{"compound": "H_i near the a-La₂O₃/a-HfO₂ interface", "system": "amorphous HfO₂ layer, 3.8 Å away from interface 1, bonded to 1 oxygen when the charge is +1, and to 2 hafnium and 2 lanthanum when it is -1", "method": "r²SCAN", "remark": "one site in one model; its depth differs with its charge; the same calculation in HSE06 missed its lab check", "effective correlation energy U (negative for negative-U behavior), charge state 0 [eV]": -3.59}